Computed values

Crystal, Space group, System, Method, Remark, Calculated widest DOS gap near the Fermi level EF [eV], Calculated HOMO-LUMO energy gap ΔEHL [eV]
monoclinic Zn2Cd3MgO6, Cm, "point defect Ni_Zn (site 1 of 2), 1 in 4", r2SCAN0, doubtful, 2.248, 2.248